DFT results

Q: What does HSE06 on r2SCAN+rVV10 geometries give for a substrate-free ZrO2 film with a thickness of 6 cation layers, cut parallel to the (001) plane of the polar Pca21 crystal (polar axis ∥ c, O→N substitution on the (+) face and H⁺ added on the (−) face, 1 each per cell (27 Å²)) (remark: not checked against measurements; rough, as the bare film leaves this phase)?
A: The energy change from the bare film (per pair of charges put on the faces, taking up NH3 and giving off H2O, negative if favorable) is 2.916 eV.

Q: What does HSE06 on r2SCAN geometries give for an O atom (neighbours Ga at 1.87 Å (which has 5 O), Ga at 1.89 Å (4 O), In at 2.26 Å (6 O); 4.05 Å from the defect) at an O vacancy holding one H (charge 0; as H on metal; the missing O was bonded to 1 In and 2 Ga; nearest metals Ga at 1.9 Å, In at 2.2 Å, Ga at 2.3 Å, Ga at 3.1 Å and Ga at 3.5 Å) in amorphous indium-gallium oxide (1:5 In:Ga) (remark: a learned potential made the glass; this form is never the stable one in HSE06)?
A: The net s spin on the atom (in its PAW sphere) is 0.006 electrons and the net p spin on the atom (in its PAW sphere) is 0.043 electrons.

Task: estimate the DFT-r2SCAN result for an unsupported (111) film with a thickness of 0.76 nm, made of CoSi (space group P213, #198) (12 atomic layers, inequivalent faces, top face Co-terminated and cut 0.71 Å above the next Si layer, ordered H overlayer of 3 atoms/nm² on the top face, T = 300 K, transport along [10-1], projected onto atomic spheres) (remark: magnetic here, unlike the bulk, perhaps spuriously; functionals differ widely on its moments; very sensitive to the Fermi level).
Answer: share of the ballistic conductance (layer 12 from the top, Si) 2.7 %

Task: estimate the LAK on r2SCAN geometries result for an O atom (bonded to 3 In; 2.58 Å from the defect) at an O vacancy holding one H (charge +1; as H on metal; the missing O was bonded to 4 In; nearest metals In at 2.3 Å, In at 2.4 Å, In at 2.5 Å, In at 2.5 Å and In at 3.0 Å) in a-In2O3 (remark: such values missed their lab check; a learned potential made the glass).
Answer: quadrupole coupling C_Q of ¹⁷O 4.16 MHz